OH-terminated α-cristobalite SiO2(101), 4.9 single SiOH/nm², reaction O-H* + SiMe3(OMe) + NH3 → O-SiMe3* + MeOH + NH3 (first ligand exchange), in-plane supercell area 1.63 nm² by r²SCAN+rVV10 (remark: the saddle covers only a later part of the step) → Bader charge of the reacting Si atom at the transition state 3.07 e, Bader charge of the reacting N atom at the transition state -1.10 e